When a Cd2HgTe3(010) slab in Imm2, orthorhombic (13.8 Å thick film) is calculated with HSE06, the valence band maximum below the vacuum level is 5.50 eV.
We ran MS0 on phosphorus-site carbon (C_P) (site 1 of 2) in Ga4P2AsSb in P222_1, orthorhombic (1 of 8 replaced) and found that its calculated largest gap near E_F is 0.557 eV and its calculated HOMO-LUMO gap is 0.000 eV.
We ran HSE06 on a RhPd8(110) slab in I4/mmm, tetragonal (5.8 Å thick film) and found that its calculated E_gap is 0.00 eV.
We ran LDA on Sb substituting for S (site 2 of 5) in Hf2Sn2S5Se3 in Pm (1 in 10) (remark: doubtful: it includes the strain energy of another functional's geometry) and found that its substitution energy is 2.99 eV.
We ran LDA on Hf4NbVGe4 in P4/m (remark: doubtful: it includes the strain energy of another functional's geometry) and found that its heat of formation is -0.69 eV/atom.
We ran HISS on the (010) surface of CaCO3-IIIb in P-1 (12.1 Å film) and found that its calculated lowest direct band-gap energy E_dir is 7.297 eV.
We ran HSE06 on a CaGeO3 perovskite(100) slab in Pnma, orthorhombic (8.0 Å thick film) and found that its calculated E_gap is 3.55 eV.
We ran r2SCAN on niobium-site manganese (Mn_Nb) in Ba2LaNbO6 in C2/m, monoclinic (1 of 4 replaced) and found that its calculated largest gap near E_F is 2.200 eV and its calculated HOMO-LUMO gap is 0.152 eV.
When the (100) surface of CaBiS2Br in C2/m (13.2 Å film) is calculated with HSE12s, the calculated lowest direct band-gap energy E_dir is 2.028 eV.
We ran HSE06 on a Zn4STe3(100) slab in I-42m, tetragonal (5.9 Å thick film) and found that its mean nearest-neighbour distance is 2.520 Å, its slab thickness between the outermost nuclei is 3.746 Å and its minimum atomic pair distance r_min is 2.408 Å.
When KBiSe2 in R3m is calculated with r2SCAN, the directional harmonic mean hole mass ⟨1/m_h*⟩⁻¹ is 1.265 m0.
We ran r2SCAN+D3(BJ) on selenium-site iodine (I_Se) (site 2 of 5) in Hf5S3Se5Te2 in P3m1, trigonal (1 of 15 replaced) and found that its electronic density of states near the Fermi level (within about 0.4 eV) is 0.219 states/eV per atom.